DFT results

MACE-MPA-0 (machine-learned potential) run on SnCdO2 (space group Cm), Cm-ordered, unlike-pair fraction 100% finished: formation enthalpy = -1.3 eV atom⁻¹
r2SCAN run on PbZrO3 (space group P4mm) finished: formation enthalpy = -2.8 eV atom⁻¹
RPBE run on spinel CdGa2O4 (space group Fd-3m) finished: formation enthalpy = -1.5 eV atom⁻¹; vs expt.: formation enthalpy -324.1 kcal/mol (298 K)
PBEsol+D3(BJ) run on Ba2CuS3 (space group P-6) (remark: doubtful: it includes the strain energy of another functional's geometry) finished: formation enthalpy = -1.1 eV atom⁻¹
PBE+D3(BJ) run on Ga2SeS (space group P-6m2) finished: formation enthalpy = -0.6 eV atom⁻¹
PW91 run on Li2NbTaO6 (space group R3) (remark: doubtful: it includes the strain energy of another functional's geometry) finished: formation enthalpy = -2.7 eV atom⁻¹
MACE-MPA-0 (machine-learned potential) run on Cu2PtNiAl4 (space group P4/mmm) finished: formation enthalpy = -0.5 eV atom⁻¹
optB88-vdW run on NbZrGe2O8 (space group P-4m2) (remark: doubtful: it includes the strain energy of another functional's geometry) finished: formation enthalpy = -2.4 eV atom⁻¹